Calculated properties

V4CaO8 (P1), neutral vanadium vacancy (site 2 of 4), 26-atom supercell; r2SCAN (remark: doubtful: the cells may differ in a second way, such as a distortion that only some of them made, so their differences needn't come from the stated change); largest atomic shift in the host crystal: 1.426 Å
FeMn2B2 (P4/mbm), neutral B vacancy, 40-atom supercell; r2SCAN; largest atomic shift in the host crystal: 0.070 Å
WV3 (Fm-3m), neutral H interstitial defect, 32-atom supercell; r2SCAN; largest atomic shift in the host crystal: 0.092 Å
W2LuKO8 (C2/c), neutral Lu self-interstitial, 48-atom supercell; r2SCAN; largest atomic shift in the host crystal: 0.744 Å
Ir2Fe (P2_1/m), neutral H interstitial defect, 24-atom supercell; PBEsol; largest atomic shift in the host crystal: 0.054 Å
Ag2Au7 (P-31m), neutral Ar interstitial defect, 27-atom supercell; r2SCAN; largest atomic shift in the host crystal: 0.503 Å
Ge5Si7 (P-4m2), neutral Ge self-interstitial, 48-atom supercell; r2SCAN; largest atomic shift in the host crystal: 0.116 Å
In5AgY3 (P31m), neutral H interstitial defect, 27-atom supercell; r2SCAN; largest atomic shift in the host crystal: 0.189 Å
Cu8Pt2Rh (C2/m), neutral C interstitial defect, 33-atom supercell; r2SCAN; largest atomic shift in the host crystal: 0.122 Å
ZnPt5As (P4/mmm), neutral B interstitial defect, 28-atom supercell; r2SCAN; largest atomic shift in the host crystal: 0.298 Å
Pb8SSe7 (Pmmm), neutral S interstitial, 32-atom cell; r2SCAN; largest atomic shift in the host crystal: 0.976 Å
Sr3Gd4O9 (R3), neutral Sr interstitial, 32-atom cell; PBEsol; largest atomic shift in the host crystal: 1.401 Å
Mg3Zr (P4/mmm), neutral H interstitial, 32-atom cell; r2SCAN; largest atomic shift in the host crystal: 0.081 Å
CuSc3 (Immm), neutral Cu self-interstitial, 36-atom supercell; r2SCAN; largest atomic shift in the host crystal: 0.682 Å
VTi3C2 (P6_3/mmc), neutral N interstitial defect, 48-atom supercell; r2SCAN (remark: doubtful: the cells may differ in a second way, such as a distortion that only some of them made, so their differences needn't come from the stated change); largest atomic shift in the host crystal: 0.199 Å
WZr3N6 (Cmc2_1), neutral W self-interstitial, 40-atom supercell; PBEsol; largest atomic shift in the host crystal: 0.657 Å
Sc5Pd2As (Fmmm), neutral Sc interstitial, 32-atom cell; r2SCAN; largest atomic shift in the host crystal: 1.345 Å
NbSc6O12 (R-3), neutral H interstitial defect, 38-atom supercell; r2SCAN; largest atomic shift in the host crystal: 0.225 Å
Ge3Si2 (I-4m2), neutral Si self-interstitial, 30-atom supercell; r2SCAN; largest atomic shift in the host crystal: 2.253 Å
Sn2Au9Ca3 (C2/m), neutral He interstitial defect, 28-atom supercell; r2SCAN; largest atomic shift in the host crystal: 0.723 Å
YCs3F6 (P-1), neutral Kr interstitial defect, 30-atom supercell; HSE06; largest atomic shift in the host crystal: 1.081 Å
Si6CGe5 (C222), neutral Si vacancy (next to 1 C), 24-atom supercell; r2SCAN; largest atomic shift in the host crystal: 0.483 Å
KRb4I5 (Immm), neutral K self-interstitial, 30-atom supercell; r2SCAN; largest atomic shift in the host crystal: 0.507 Å
InCuPd2 (P4/mmm), neutral B interstitial defect, 32-atom supercell; r2SCAN; largest atomic shift in the host crystal: 0.166 Å